Calculated properties

1. Hf8NiPd (P4/mmm, No. 123), -2% strain applied along the [110] axis: r2SCAN a-axis lattice constant 3.153 angstrom, c lattice constant 20.09 angstrom, D_calc 13.25 g/cm3, mean nearest-neighbour distance 2.901 angstrom, shortest Hf–neighbor distance in the first coordination shell 2.726 angstrom, longest Hf–neighbour distance in the first coordination sphere 3.630 angstrom
2. Fe2Co3Ga (P-3m1), +3% biaxial strain in the (0001) plane: PBEsol a-axis lattice constant 4.092 angstrom, c lattice constant 9.614 angstrom, D_calc 8.533 g/cm3, mean nearest-neighbour distance 2.384 angstrom, shortest Co–neighbor distance in the first coordination shell 2.364 angstrom, longest Co–neighbour distance in the first coordination sphere 2.856 angstrom
3. SnBr2I2 (C2/c, No. 15), at 2 GPa: r²SCAN+D3(BJ) a-axis lattice constant 12.81 angstrom, b 5.634 angstrom, c lattice constant 10.89 angstrom, D_calc 5.018 g/cm3, mean nearest-neighbour distance 2.544 angstrom, shortest Sn–neighbor distance in the first coordination shell 2.470 angstrom [experimental value: SnBr2I2 (phase not stated) at ambient pressure: density = 3.631 g/cm³ (288 K)]
4. MnPd3Zn4 (P4/mmm, No. 123), (001) biaxial strain, ε = -1%: PBEsol a-axis lattice constant 3.023 angstrom, c lattice constant 11.81 angstrom, D_calc 9.785 g/cm3, mean nearest-neighbour distance 2.592 angstrom, shortest Mn–neighbor distance in the first coordination shell 2.569 angstrom, longest Mn–neighbour distance in the first coordination sphere 3.023 angstrom